ordered SrHf0.5Ti0.5O3 (Fm-3m, No. 225)
functional: GGA-PBE
volume per atom: 13 Å3/atom

CoCu (11-20) (P-6m2, No. 187), d_slab = 3.7 Å
functional: optB86b-vdW
remark: doubtful: it includes the strain energy of another functional's geometry
surface energy σ: 2.3 J/m²